Crystal  Symmetry  Case  lab value  Theory  Remark  Result
HfCrN2  #156  lattice parameters set to HfWN2 values  -  DFT (PBE)  -  computed E_gap 0.00 eV
ReMoO6  P4/mmm  -  -  DFT-LDA  -  mean density of states in a window of roughly ±0.2 eV centred on EF 0.152 states/eV per atom; Hill-averaged shear modulus GH 129.5 GPa; Young's modulus (Voigt–Reuss–Hill average) 332.7 GPa; C11 677.5 GPa; C12 51.92 GPa; C13 49.95 GPa
IrPt  #166  (10-10) in-plane biaxial strain of +3%, no out-of-plane cell relaxation  -  MACE-MPA-0 (machine-learned potential)  -  ΔE vs. the undeformed cell 52.78 meV per atom; average in-plane stress (tensile positive) 17.14 GPa
GaN  P63/mmc  -  GaN (P63mc): formation enthalpy = -160 kJ/mol  r2SCAN meta-GGA  doubtful: it includes the strain energy of another functional's geometry  formation enthalpy -0.21 eV per atom